DFT results

Calculations on the Mo monomer on Co(0001) with a quarter of the first-layer atoms replaced by Pt with RPBE (remark: functionals disagree on its spin; the added element's arrangement is assumed) yield a distance to the closest Co atom at the transition state for the easiest surface hop of 2.15 Å, an elevation above the unadsorbed surface's outermost atom at the activated state of the easiest hop of 1.62 Å, a Bader partial charge at the lowest-barrier hop's transition state of 0.56 e and an unsigned Hirshfeld spin moment of the adatom in the transition state for the easiest hop of 2.52 μ_B.

Calculations on the gas-phase reaction BMe2(nPr) → BHMe2 + propene with r2SCAN-D4//PBE0-D3(BJ) (remark: not checked against measurements) yield an enthalpy change of the reaction at 298 K of 130.1 kJ mol⁻¹.

With r2SCAN+rVV10//rev-vdW-DF2, we obtain for splitting of CCHCHCHC(C)CC* into co-products CCHCHCHCC* and C2* on the (321) face of molybdenum (remark: the same calculation in rev-vdW-DF2 missed its lab check) a barrier height from the adsorbed reactant to the transition state of 0.36 eV.

With HSE06 on r2SCAN geometries, we obtain for an H atom (neighbours Zn at 1.54 Å (which has 3 O); nearest O at 2.39 and 2.63 Å) at interstitial H (charge -1; as H on metal; nearest metals Zn at 1.5 Å, Ga at 2.5 Å, Ga at 2.7 Å, In at 2.9 Å and Ga at 3.0 Å) in a-InGaZnO$_4$ model prepared by cooling at 3 K/ps (remark: such values missed their lab check, which had only other elements; a learned potential made the glass; usually not the lowest form at this charge; includes a lasting rearrangement of the glass) a ²H C_Q of 0.077 MHz and a quadrupolar asymmetry of 0.07.

With r2SCAN ΔSCF on r2SCAN+rVV10 geometries, we obtain for an N atom (in C8H14HfNO; bonded to 2 C and Hf) of the adsorbed product of the step O-Hf(C5H5)(NMe2)2* + MeOH → O-Hf(C5H5)(NMe2)(OMe)* + HNMe2 (earlier: HfCp(NMe2)3 binds at O-H and loses NMe2 as HNMe2) on α-cristobalite SiO2(101) with 4.9 single silanols per nm² (coverage 0.61 per nm²) (remark: its lab check passed, but had no case like this; the product may have lower forms) a N 1s core-level binding energy (CLBE, from the surface's pre-adsorption vacuum level, aligned to one measured peak) of 403.20 eV.

Calculations on tricarbonyl(2,3-dimethylbutadiene)ruthenium adsorbed on a full inhibitor layer of butylphosphonic acid (bound by BuPO3H2 → PC4H10O3* + ½ H2; 5.6 per nm²), less one molecule per cell, on pristine (100) surface of TiN (A = 1.78 nm², P = 10 Pa) with transition-state theory on optB88-vdW//r2SCAN+rVV10 (remark: not checked against measurements; its electronic state is in doubt; with estimated vibrations) yield a log10 of the equilibrium fractional coverage of the molecular (non-dissociated) precursor state at 250 °C, ignoring its reactions of -8.2.

Calculations on Ta(NtBu)(NEt2)3 adsorbed on bare W(110) (non-dissociative adsorption, θ = 0.67 nm⁻²) with rev-vdW-DF2 (remark: the same calculation in r2SCAN+rVV10 missed its lab check) yield an electronic adsorption energy ΔE$_{ads}$, exothermic negative of -2.61 eV.

With DFT-r2SCAN, we obtain for cubic rhodium (Fm$\bar{3}$m, no. 225) (at a constant hydrostatic tensile stress of 2 GPa) an a of 3.809 Å. In experiments on Rh (fcc, Fm-3m) at ambient pressure, a = 3.8 Å (298 K).